Computed values

We ran r²SCAN on monoclinic Ag2CrF8 (space group P2_1/c) and found that its mass density is 4.10 g cm⁻³, its signed distance to the hull of all other phases (positive above) is 29 meV per atom and its cohesive energy is 3.43 eV/atom.

When ZnGeO3 ilmenite is calculated with r2SCAN+U, scaled to measurement, the r²SCAN+U emission energy Eem of Mn²⁺ is 1.90 eV.

We ran PBE0 on Ca7Zr8Ge(BO3)16 (space group R3) and found that its net spin moment is 0.00 μB per atom.

When trigonal Mn2TaSe6 (space group P-31m) is calculated with r²SCAN, the ΔHf is -0.74 eV/atom.

When the hexagonal Y5Ge3 (0001) surface (space group P6_3/mcm) is calculated with r2SCAN+rVV10, the specific surface energy is 1.35 J/m2.

We ran HSE06 on K4SnO4 (space group P-1) and found that its calculated bandgap energy is 4.01 eV.

We ran r2SCAN+D4 on Sb4Se3 (space group R-3m) and found that its V/N is 28.7 Å³/atom.

When a neutral Se vacancy defect in tetragonal ordered Cd0.2Zn0.8Se (space group I-4m2) (Se-rich chemical potentials) is calculated with r²SCAN, the formation energy is 2.95 eV.